First-principles data

Q: What does PBEsol give for Mo diffusion along the (10-12)[1-210] symmetric tilt grain boundary in hcp Ru (remark: the same calculation in r2SCAN missed its lab check)?
A: The migration energy of the substitutional molybdenum–ruthenium vacancy complex along [1-210] is 2.37 eV and the migration energy of the substitutional molybdenum–ruthenium vacancy complex along [10-1-1] is 2.75 eV.